First-principles data

Calculations on the Si_Zr-C_O associate in monoclinic zirconium(IV) oxide [P2₁/c] (charge +3, spin 1/2, on the O site with 3 Zr at a mean 2.09 Å, about C1 symmetry, nucleus: Zr with 6 O at 2.02 to 2.26 Å and 1 C at 2.73 Å, 2.73 Å from the atom with the most spin) with DD-PBE0 on HSE06 geometries yield a ⁹¹Zr quadrupole coupling constant CQ of 53.5 MHz and a spin density integrated over the atom's Voronoi cell of 0.083 electrons.
With DFT-HSE06, we obtain for W on Hf's site next to a vacancy of Zr in HfZrO4 [Pc] (polar orthorhombic phase, Hf and Zr in alternate (001) planes, charge -3, spin 1/2, about C1 symmetry, nucleus: Zr with 7 O at 2.04 to 2.25 Å, 3.47 Å from the atom with the most spin) (remark: not checked against measurements) a ⁹¹Zr quadrupole coupling constant CQ of 17.2 MHz and an asymmetry parameter of the electric-field-gradient (EFG) tensor of 0.74.
Calculations on the La_Zr defect in zircon (ZrSiO₄) (charge +1, spin 1, about C1 symmetry, nucleus: Zr with 8 O at 2.05 to 2.31 Å, 2.11 Å from the atom with the most spin) with r2SCAN on HSE06 geometries (remark: the defect's images may have set the spin's place) yield a ⁹¹Zr quadrupole coupling constant CQ of -27.2 MHz and a spin density integrated over the atom's Voronoi cell of -0.012 electrons.